Calculated properties

Q: What does DFT (PBEsol) give for Sr$_{2}$IrGaO$_{6}$ (C2/m)?
A: The calculated band gap is 0.00 eV.

Task: estimate the r2SCAN meta-GGA result for the (110) surface of Ta2Nb2Mn (I4/mmm) (8.9 Å film).
Answer: mean nearest-neighbour distance 2.615 Å, slab thickness d between the centres of the outermost atoms 6.881 Å and minimum distance between any two atoms 2.474 Å